DFT results

ScGaTeO6 (P-31c) | DFT-r2SCAN (remark: without LO-TO splitting) | top zone-centre optical mode 756 cm⁻¹